Pb2Cu7(AsO4)6 [P-1] by r2SCAN+U => 4s-projected electron count per As site in the occupied bands 0.5, As 4s-band center vs. VBM (occupied states) -9.00 eV, 4p-projected electron count per As site in the occupied bands 1.2, As 4p-band center vs. VBM (occupied states) -5.15 eV, 2p-projected electron count per O site in the occupied bands 5.0, O 2p-band center vs. VBM (occupied states) -2.99 eV
K3LaSb2O6 [P-3m1] by DFT (r2SCAN) => 3p-projected electron count per K site in the occupied bands 6.0, K 3p-band center vs. VBM (occupied states) -12.51 eV, 5d-projected electron count per La site in the occupied bands 1.2, La 5d-band center vs. VBM (occupied states) -2.43 eV, 4f-projected electron count per La site in the occupied bands 0.3, La 4f-band center vs. VBM (occupied states) -1.65 eV
Ag2MnSe3 [C2/c] by DFT (r2SCAN) => 4d-projected electron count per Ag site in the occupied bands 9.8, band center ε_4d − EF of occupied Ag states -3.86 eV, 3d-projected electron count per Mn site in the occupied bands 5.3, band center ε_3d − EF of occupied Mn states -3.11 eV, 4p-projected electron count per Se site in the occupied bands 4.7, band center ε_4p − EF of occupied Se states -2.90 eV
Pb12Ta9O20F29 [I4/m] by DFT (r2SCAN) => 2p-projected electron count per O site in the occupied bands 4.9, O 2p-band center vs. VBM (occupied states) -2.37 eV, 2p-projected electron count per F site in the occupied bands 5.6, F 2p-band center vs. VBM (occupied states) -3.40 eV
Co2Mn3Sn(PO4)6 [P1] by r2SCAN+U => 3d-projected electron count per Co site in the occupied bands 7.1, Co 3d-band center vs. VBM (occupied states) -3.50 eV, 3d-projected electron count per Mn site in the occupied bands 4.8, Mn 3d-band center vs. VBM (occupied states) -4.41 eV, 5s-projected electron count per Sn site in the occupied bands 0.6, Sn 5s-band center vs. VBM (occupied states) -9.59 eV
TiMoGe4 [C2/m] by DFT (r2SCAN) => 3d-projected electron count per Ti site in the occupied bands 3.0, band center ε_3d − EF of occupied Ti states -1.51 eV, 4d-projected electron count per Mo site in the occupied bands 5.5, band center ε_4d − EF of occupied Mo states -2.27 eV, 4s-projected electron count per Ge site in the occupied bands 1.4, band center ε_4s − EF of occupied Ge states -8.32 eV
Fr2KCrF6 [Fm-3m] by r2SCAN+U => 3p-projected electron count per K site in the occupied bands 6.0, K 3p-band center vs. VBM (occupied states) -11.86 eV, 3d-projected electron count per Cr site in the occupied bands 3.9, Cr 3d-band center vs. VBM (occupied states) -1.88 eV, 2p-projected electron count per F site in the occupied bands 5.7, F 2p-band center vs. VBM (occupied states) -3.21 eV
BaCa2Ge4 [Immm] by DFT (r2SCAN) => 5p-projected electron count per Ba site in the occupied bands 6.0, band center ε_5p − EF of occupied Ba states -13.77 eV, 4s-projected electron count per Ge site in the occupied bands 1.5, band center ε_4s − EF of occupied Ge states -8.54 eV, 4p-projected electron count per Ge site in the occupied bands 3.4, band center ε_4p − EF of occupied Ge states -2.66 eV
Y4Cu2AgAl [R-3m] by DFT (r2SCAN) => 4d-projected electron count per Y site in the occupied bands 2.2, band center ε_4d − EF of occupied Y states -1.94 eV, 3d-projected electron count per Cu site in the occupied bands 9.7, band center ε_3d − EF of occupied Cu states -2.99 eV, 4d-projected electron count per Ag site in the occupied bands 9.7, band center ε_4d − EF of occupied Ag states -5.52 eV
TaNbVW [F-43m] by DFT (r2SCAN) => 5d-projected electron count per Ta site in the occupied bands 4.0, band center ε_5d − EF of occupied Ta states -2.11 eV, 4d-projected electron count per Nb site in the occupied bands 4.3, band center ε_4d − EF of occupied Nb states -2.16 eV, 3d-projected electron count per V site in the occupied bands 3.8, band center ε_3d − EF of occupied V states -1.57 eV
FeGaIrO6 [P-31c] by r2SCAN+U => 3d-projected electron count per Fe site in the occupied bands 5.6, Fe 3d-band center vs. VBM (occupied states) -6.38 eV, 4s-projected electron count per Ga site in the occupied bands 0.5, Ga 4s-band center vs. VBM (occupied states) -6.25 eV, 4p-projected electron count per Ga site in the occupied bands 0.6, Ga 4p-band center vs. VBM (occupied states) -4.87 eV
BaSrPd2P2 [P-3m1] by DFT (r2SCAN) => 5p-projected electron count per Ba site in the occupied bands 6.0, band center ε_5p − EF of occupied Ba states -13.17 eV, 4d-projected electron count per Pd site in the occupied bands 9.4, band center ε_4d − EF of occupied Pd states -2.96 eV, 3p-projected electron count per P site in the occupied bands 4.3, band center ε_3p − EF of occupied P states -2.50 eV
K2Zn(NH2)4 (potassium ammonozincate) [P2_1/c] by DFT (r2SCAN) => 1s-projected electron count per H site in the occupied bands 0.4, H 1s-band center vs. VBM (occupied states) -5.94 eV
RbKHgZnAs2 [P3m1] by r2SCAN+rVV10 => 4p-projected electron count per Rb site in the occupied bands 6.0, band center ε_4p − EF of occupied Rb states -12.28 eV, 3p-projected electron count per K site in the occupied bands 6.0, band center ε_3p − EF of occupied K states -14.86 eV, 5d-projected electron count per Hg site in the occupied bands 9.9, band center ε_5d − EF of occupied Hg states -7.92 eV
LaCr(PO4)2 [P-3] by r2SCAN+U => 5d-projected electron count per La site in the occupied bands 1.0, La 5d-band center vs. VBM (occupied states) -3.47 eV, 4f-projected electron count per La site in the occupied bands 0.2, La 4f-band center vs. VBM (occupied states) -2.29 eV, 3d-projected electron count per Cr site in the occupied bands 4.0, Cr 3d-band center vs. VBM (occupied states) -2.15 eV
ZrPd7Sb2 [I4/mmm] by DFT (r2SCAN) => 5p-projected electron count per Sb site in the occupied bands 3.3, band center ε_5p − EF of occupied Sb states -4.26 eV
LaCo2Zn3 [Pmma] by DFT (r2SCAN) => 3d-projected electron count per Zn site in the occupied bands 10, band center ε_3d − EF of occupied Zn states -7.38 eV
Pu2NiSb4 [P-4m2] by r2SCAN+rVV10 => 6d-projected electron count per Pu site in the occupied bands 2.7, 5f-projected electron count per Pu site in the occupied bands 5.3, band center ε_5f − EF of occupied Pu states -1.15 eV, 3d-projected electron count per Ni site in the occupied bands 8.9, band center ε_3d − EF of occupied Ni states -1.91 eV, 5s-projected electron count per Sb site in the occupied bands 1.5
C3H6BiN9O [P2_1/c] by r2SCAN+rVV10 => 6s-projected electron count per Bi site in the occupied bands 1.9, Bi 6s-band center vs. VBM (occupied states) -9.08 eV, 6p-projected electron count per Bi site in the occupied bands 1.5, Bi 6p-band center vs. VBM (occupied states) -5.35 eV, 2p-projected electron count per C site in the occupied bands 2.8, C 2p-band center vs. VBM (occupied states) -5.13 eV
Sr2FeRh2 [C2/c] by DFT (r2SCAN) => 3d-projected electron count per Fe site in the occupied bands 6.4, band center ε_3d − EF of occupied Fe states -3.68 eV, 4d-projected electron count per Rh site in the occupied bands 8.8, band center ε_4d − EF of occupied Rh states -2.12 eV
MgAs4 [P2_1/c] by DFT (r2SCAN) => 4s-projected electron count per As site in the occupied bands 1.7, As 4s-band center vs. VBM (occupied states) -10.93 eV, 4p-projected electron count per As site in the occupied bands 3.5, As 4p-band center vs. VBM (occupied states) -3.29 eV
PaCoGeH [P-6m2] by DFT (r2SCAN) => 4s-projected electron count per Ge site in the occupied bands 1.2, band center ε_4s − EF of occupied Ge states -8.79 eV, 4p-projected electron count per Ge site in the occupied bands 2.7, band center ε_4p − EF of occupied Ge states -2.74 eV, 1s-projected electron count per H site in the occupied bands 1.0, band center ε_1s − EF of occupied H states -6.11 eV
Ba2Pd6ZnBi [C2/m] by DFT (r2SCAN) => 6s-projected electron count per Bi site in the occupied bands 1.7, band center ε_6s − EF of occupied Bi states -11.56 eV, 6p-projected electron count per Bi site in the occupied bands 3.6, band center ε_6p − EF of occupied Bi states -3.18 eV
Hf8Si [I4/mmm] by DFT (r2SCAN) => 5d-projected electron count per Hf site in the occupied bands 3.1, band center ε_5d − EF of occupied Hf states -1.70 eV, 3p-projected electron count per Si site in the occupied bands 3.1, band center ε_3p − EF of occupied Si states -3.22 eV